1. PoAlGaS4 in I-4, #82: SCAN+rVV10 V/N 23.7 Å³ per atom
2. ordered Mg0.25Cd0.75Te0.75S0.25 in Cm, #8: DFT (PBEsol) bulk modulus 44 GPa
3. AlB2N3 in Imm2, #44, +1% biaxial strain in the (010) plane: DD-RSH-CAM calculated direct gap Eg,dir 5.723 eV
4. CdPdAu6 in I4/mmm: SCAN (remark: doubtful) density of states N(E) averaged over approximately EF ± 0.2 eV 0.301 states/eV per atom